First-principles data

Task: estimate the rev-vdW-DF2 result for Ni2InSn2 intermetallic (Pmmn, no. 59) (remark: doubtful: it includes the strain energy of another functional's geometry).
Answer: ΔHf -0.15 eV per atom